Calculated properties

1. CuHgSeCl [Pbam, #55]: r²SCAN strongest IR peak position 261 1/cm, IR intensity of the most intense mode 82.7 km/mol, total intensity of the IR-active modes 395 km/mol, maximum polar-mode LO frequency ωLO 279 1/cm
2. La3BO3N2 [Pnma]: r²SCAN strongest IR peak position 1125 1/cm, IR intensity of the most intense mode 1863 km/mol, total intensity of the IR-active modes 9978 km/mol, maximum polar-mode LO frequency ωLO 1191 1/cm
3. AgGaSeS [I212121, #24]: r²SCAN strongest IR peak position 339 1/cm, IR intensity of the most intense mode 200 km/mol, total intensity of the IR-active modes 926 km/mol, maximum polar-mode LO frequency ωLO 365 1/cm
4. Sr2YFe2AlO7 [Ima2, #46]: r2SCAN+U and HSE06 strongest IR peak position 819 1/cm, IR intensity of the most intense mode 1016 km/mol, total intensity of the IR-active modes 8968 km/mol, maximum polar-mode LO frequency ωLO 875 1/cm
5. IrNb3(PO4)6 [R3, #146]: r²SCAN strongest IR peak position 919 1/cm, IR intensity of the most intense mode 14773 km/mol, total intensity of the IR-active modes 53426 km/mol, maximum polar-mode LO frequency ωLO 1236 1/cm
6. Pb7SnTe8 [Fm-3m, #225]: r2SCAN+rVV10 and r2SCAN strongest IR peak position 17 1/cm, IR intensity of the most intense mode 6051 km/mol, total intensity of the IR-active modes 10985 km/mol, maximum polar-mode LO frequency ωLO 120 1/cm
7. double perovskite Sm2MgIrO6: PBEsol+U strongest IR peak position 597 1/cm, IR intensity of the most intense mode 993 km/mol, total intensity of the IR-active modes 7797 km/mol, maximum polar-mode LO frequency ωLO 668 1/cm
8. HfZr2Ni4Bi4 [I-42m, #121]: r²SCAN strongest IR peak position 216 1/cm, IR intensity of the most intense mode 1531 km/mol, total intensity of the IR-active modes 2479 km/mol, maximum polar-mode LO frequency ωLO 236 1/cm
9. Mg2NiO3 [Immm, #71]: PBEsol+U strongest IR peak position 396 1/cm, IR intensity of the most intense mode 1157 km/mol, total intensity of the IR-active modes 3481 km/mol, maximum polar-mode LO frequency ωLO 657 1/cm
10. Na3As [P63/mmc]: r²SCAN strongest IR peak position 120 1/cm, IR intensity of the most intense mode 307 km/mol, total intensity of the IR-active modes 621 km/mol, maximum polar-mode LO frequency ωLO 224 1/cm
11. alpha-tantalum oxyphosphate: r²SCAN strongest IR peak position 1024 1/cm, IR intensity of the most intense mode 5145 km/mol, total intensity of the IR-active modes 10063 km/mol, maximum polar-mode LO frequency ωLO 1238 1/cm
12. WOBr4 (tungsten(VI) oxytetrabromide) [I4, #79]: r2SCAN+rVV10 and r2SCAN strongest IR peak position 734 1/cm, IR intensity of the most intense mode 2790 km/mol, total intensity of the IR-active modes 3671 km/mol, maximum polar-mode LO frequency ωLO 841 1/cm
13. Ruddlesden-Popper K3Mn2F7: r2SCAN+U and HSE06 strongest IR peak position 425 1/cm, IR intensity of the most intense mode 769 km/mol, total intensity of the IR-active modes 2437 km/mol, maximum polar-mode LO frequency ωLO 496 1/cm
14. CaMg2F6 [C2/m, #12]: r²SCAN strongest IR peak position 449 1/cm, IR intensity of the most intense mode 489 km/mol, total intensity of the IR-active modes 2359 km/mol, maximum polar-mode LO frequency ωLO 623 1/cm
15. K2Mo2O7 (potassium dimolybdate) [P-1, #2]: r²SCAN strongest IR peak position 669 1/cm, IR intensity of the most intense mode 2287 km/mol, total intensity of the IR-active modes 7113 km/mol, maximum polar-mode LO frequency ωLO 957 1/cm
16. CsHoZnSe3 [Cmcm, #63]: r2SCAN+rVV10 and r2SCAN strongest IR peak position 129 1/cm, IR intensity of the most intense mode 325 km/mol, total intensity of the IR-active modes 969 km/mol, maximum polar-mode LO frequency ωLO 246 1/cm
17. BiScIn2O6 [R3, #146]: r²SCAN strongest IR peak position 299 1/cm, IR intensity of the most intense mode 2502 km/mol, total intensity of the IR-active modes 10007 km/mol, maximum polar-mode LO frequency ωLO 604 1/cm
18. Pt2SnS6 [C2/m]: r2SCAN+rVV10 and r2SCAN strongest IR peak position 282 1/cm, IR intensity of the most intense mode 535 km/mol, total intensity of the IR-active modes 1621 km/mol, maximum polar-mode LO frequency ωLO 356 1/cm
19. Ba6Te3Se2S [C2/m, #12]: r2SCAN+rVV10 and r2SCAN strongest IR peak position 111 1/cm, IR intensity of the most intense mode 388 km/mol, total intensity of the IR-active modes 2423 km/mol, maximum polar-mode LO frequency ωLO 192 1/cm
20. K2AgVSe4 [Fddd]: r2SCAN+rVV10 and r2SCAN strongest IR peak position 358 1/cm, IR intensity of the most intense mode 316 km/mol, total intensity of the IR-active modes 904 km/mol, maximum polar-mode LO frequency ωLO 374 1/cm
21. NH4Be2(BO3)F2 [R3]: r2SCAN+rVV10 and r2SCAN strongest IR peak position 1303 1/cm, IR intensity of the most intense mode 2126 km/mol, total intensity of the IR-active modes 8971 km/mol, maximum polar-mode LO frequency ωLO 3562 1/cm
22. molysite (iron(III) chloride) [R-3, #148]: r2SCAN+U+rVV10 and HSE06 strongest IR peak position 246 1/cm, IR intensity of the most intense mode 448 km/mol, total intensity of the IR-active modes 966 km/mol, maximum polar-mode LO frequency ωLO 346 1/cm
23. SeS2 (selenium disulfide) [C2, #5]: r2SCAN+rVV10 and r2SCAN strongest IR peak position 314 1/cm, IR intensity of the most intense mode 15.3 km/mol, total intensity of the IR-active modes 27.4 km/mol, maximum polar-mode LO frequency ωLO 461 1/cm
24. ZnNiFeF6 [P42nm, #102]: r2SCAN+U and HSE06 strongest IR peak position 417 1/cm, IR intensity of the most intense mode 828 km/mol, total intensity of the IR-active modes 2029 km/mol, maximum polar-mode LO frequency ωLO 535 1/cm